Calculated properties

Ag₂CdSiSeTe₃ (Cm), (010) surface plane, 13.1 Å thick film; r²SCAN+D3(BJ); theoretical band gap 1.06 eV